First-principles data

At the DFT (PBEsol) level, tetragonal Ba2TiSnO6 (space group P4/mmm, no. 123) (biaxially strained by +3% in the (001) plane, cell otherwise fixed) shows a theoretical band gap of 1.50 eV.